Computed values

NiRhTaZn (I-4m2, tetragonal) by r2SCAN+rVV10 -> near-Fermi-level density of states (DOS, window half-width ≈ 0.2 eV) 0.478 states/eV per atom, average band velocity magnitude at E_F 1.735 10⁵ m/s
dinickel boride (I4/mcm, tetragonal), uniaxially strained by -1.2% along [001] by AM05 -> near-Fermi-level density of states (DOS, window half-width ≈ 0.2 eV) 0.628 states/eV per atom